Crystal & System & Theory & Remark & Transition-state energy relative to the separately adsorbed reactants [eV] \\
\hline
bimolecular surface reaction of MoOCl$_3$ and Si(CH$_3$)$_3$ adsorbates to MoOCl$_2$ and SiCl(CH$_3$)$_3$ adsorbates on the (110) face of molybdenum & - & RPBE//rev-vdW-DF2 & only an estimate, as no saddle converged & 2.13 \\
reaction Ru(dmbd)* + O* → Ru(CH3C(CH)C(CH2)CH3)* + OH* on Ru(10-11) & dmbd: 2,3-dimethylbutadiene & RPBE//rev-vdW-DF2 & - & 1.26 \\